{"compound": "RhPt2Cu", "space_group": "I4/mmm, tetragonal", "method": "r²SCAN", "real part of the dielectric function at 633 nm": -24, "imaginary dielectric function ε2(633 nm)": 34}
{"compound": "NiZn3", "space_group": "Pm-3m, cubic", "method": "r²SCAN", "real part of the dielectric function at 633 nm": 1.4, "imaginary dielectric function ε2(633 nm)": 13}